Simulation summary

baddeleyite-type hafnia, Mg$_{Hf}$–Si$_{Hf}$, charge -1, spin 1/2, about C1 symmetry, nucleus: Mg with 6 O at 2.06 to 2.30 Å, part of the defect, 3.1 Å from the atom with the most spin by PBEsol on HSE06 geometries (remark: this charge is never the stable one; the isotropic part lacks core polarization) -> isotropic ²⁵Mg hyperfine coupling a 0.00 MHz, axial ²⁵Mg hyperfine coupling b (A∥ = a + 2b) -0.12 MHz
Ge(100)-(2×1) slab, one SH plus one H per dimer, every SH on the same row side, etch step (*Ge)2(*GeH)Ge(SH) + H2O(g) → (*Ge)2Ge(OH)(SH) + *GeH2 (H2O breaking the Ge-Ge dimer bond), site Ge starting with bonds to S at 2.26 Å and to Ge at 2.45, 2.46, 2.50 Å, 1.28 nm² cell by transition-state theory on HSE06-D3(BJ)//r2SCAN+rVV10 (remark: r2SCAN+rVV10 missed its lab check on barriers) -> log10 of the rate of crossing the barrier in s⁻¹ (from the gas at 1 Torr, per free site, 25 °C) -14.6, log10 of the rate of crossing the barrier in s⁻¹ (from the gas at 1 Torr, per free site, 250 °C) -7.5, log10 of the rate of crossing the barrier in s⁻¹ (from the gas at 1 Torr, per free site, 600 °C) -3.7, log10 of the rate constant of crossing the barrier in s⁻¹ (from the adsorbed state, 25 °C) -10.1, log10 of the rate constant of crossing the barrier in s⁻¹ (from the adsorbed state, 250 °C) -0.7, log10 of the rate constant of crossing the barrier in s⁻¹ (from the adsorbed state, 600 °C) 4.2
P diffusion in bulk Ir by r2SCAN (remark: this method missed its lab check) -> energy of the substitutional P above the most stable state of P there 0.00 eV, energy of the pair of substitutional P and a vacancy on Ir sites above the most stable state of P there 0.58 eV
β-Si$_3$N$_4$(0001) (6.0 NH$_2$ nm⁻², 6.0 NH nm⁻²) covered with 5.3 nm⁻² of adsorbed HF, removal of one surface atom as NH3(g), 1.50 nm² surface cell by rev-vdW-DF2//r2SCAN+rVV10 (remark: not checked against measurements; an upper bound) -> removal energy (at the easiest site found, with any ligands taken from the surface) 0.42 eV